DFT results

compound	case	theory	remark	In 1s XPS binding energy shift (initial-state approximation) referenced to the mean of all In sites in the defect-free film [eV]	In 1s BE shift (initial state only, same atom, defective minus pristine) [eV]
amorphous InGaZnO4 (cooled at 3 K/ps)	In atom (bonded to 6 O; 3.72 Å from the defect) at interstitial H (charge -1; as H on metal; nearest metals Zn at 1.8 Å, In at 1.9 Å, Zn at 2.5 Å, In at 3.4 Å and Zn at 3.5 Å)	DFT-r2SCAN	not checked against measurements; a learned potential made the glass; usually not the lowest form at this charge; includes a lasting rearrangement of the glass; without the cell's charged background, about 0.2 eV higher per unit of positive charge; with the core hole its sign may differ	-0.23	0.17